{"formula": "alpha-cristobalite SiO2 (101) surface carrying 4.9 × 10¹⁴ single silanols/cm²", "case": "band of the umbrella of CH3 bonded to N (mixed with the antisymmetric deformation of CH3 bonded to N; 7 modes per cell) at the reacting site after the step Mg-O-H* + Hf(NMe2)4 → Mg-O-Hf(NMe2)3* + HNMe2 (earlier: MgCp2 binds at O-H and loses Cp as CpH, then H2O replaces the grafted group's Cp with OH, releasing CpH), cell area 1.6 nm²", "xc": "DFT (PBEsol)", "remark": "not checked against measurements; the product may have lower forms", "integrated IR absorption intensity per cell, polarised along the surface normal [km/mol]": 2.5}
{"formula": "monoclinic Ga2O3", "case": "vacant O site neighboring a Ca substitutional on Ga, charge 0, spin 1/2, on the O site with 3 Ga at a mean 1.91 Å and the Ga site with 6 O at a mean 2.00 Å, about C1 symmetry, nucleus: O with 3 Ga at 1.85 to 1.97 Å, 1.85 Å from the atom with the most spin", "xc": "PBEsol on HSE06 geometries", "remark": "this charge is never the stable one", "¹⁷O isotropic hyperfine coupling constant [MHz]": -56.1, "electron–nuclear dipolar coupling constant T for ¹⁷O (A∥ = A_iso + 2T) [MHz]": -10.1, "e²qQ/h for ¹⁷O [MHz]": 6.46, "site spin magnetisation (Voronoi-cell integration) [electrons]": 0.067}
{"formula": "β-PbF2(111) surface", "case": "top Pb atom (originally bonded to 7 F) carrying 2 I (the surface has 2 F fewer), 1.35 nm² surface cell", "xc": "r²SCAN+rVV10", "Bader charge on Pb [e]": 1.45, "total ligand charge from Bader analysis [e]": -1.24, "displacement of the Pb atom away from the surface [angstrom]": -0.11, "smallest bond length linking the lead atom to the surface [angstrom]": 2.34, "number of remaining Pb–surface bonds": 5}
{"formula": "monoclinic ZrO2", "sg": "P21/c", "case": "Sc on Zr's site next to a vacancy of O, charge -1, on the O site with 4 Zr at 2.15 to 2.27 Å, atom: Sc with 6 O at 2.05 to 2.30 Å, part of the defect", "xc": "HSE06 ΔSCF on r²SCAN geometries", "remark": "such values missed their lab check, which had only other elements", "Sc 2p core-level binding energy shift relative to substitutional Sc on the Zr site in charge state -1 [eV]": -0.87}
{"formula": "bare anatase TiO2(101)", "case": "ordered monolayer of C6H6O (R-OH → RO* + H*, R = phenyl, H* on a surface anion), 3.45 molecules per nm², 2 per cell", "xc": "BEEF-vdW on rev-vdW-DF2 geometries", "remark": "this kind of calculation missed its lab check; such changes were mostly too negative", "work function shift relative to the uncoated surface, from the vacuum potential step in the absence of band bending [eV]": -1.08}
{"formula": "amorphous InGaZnO4", "case": "O atom (bonded to 1 In, 2 Ga and 1 Zn; 3.13 Å from the defect) at an O vacancy holding one H (charge -1; as H on metal; the missing O was bonded to 2 Ga and 1 Zn; nearest metals Ga at 1.5 Å, Ga at 1.5 Å, Zn at 2.0 Å, Zn at 3.8 Å and In at 3.8 Å)", "xc": "LAK on r²SCAN geometries", "remark": "such values missed their lab check; a learned potential made the glass; metals trap two of the electrons, and in HSE06 such forms are almost never as stable as charge +1", "electric quadrupole coupling constant C_Q of the O-17 nucleus [MHz]": 2.09}
{"formula": "amorphous HfO2 with a surface OH density of 6.7 nm⁻²", "case": "band of the symmetric Hf-O stretch of O bonded to two Hf (one mode per cell) at the reacting site after the step O-H* + O-HfCl3* → (O)2HfCl2* + HCl (earlier: HfCl4 binds at O-H and loses Cl as HCl), cell area 1.2 nm²", "xc": "rev-vdW-DF2", "remark": "one small patch, and a learned potential made the glass; the product may have lower forms", "bond length averaged over the stretching bonds [angstrom]": 1.969}
{"formula": "fluorinated α-phase Al2O3(0001) with 10.2 F per square nanometre", "case": "ligand transfer F* + HI → I* + HF, which hands I to a top Al atom (originally bonded to 2 O and 2 F), 1.37 nm² surface cell", "xc": "r²SCAN+rVV10", "remark": "this method missed its lab check on barriers; a lower path may exist; the starting site has a lower form", "intrinsic activation energy (relative to the adsorbed reactant) [eV]": 0.44, "transition state energy with respect to the separated reactants [eV]": 0.10, "reverse activation barrier relative to the adsorbed products [eV]": 0.06}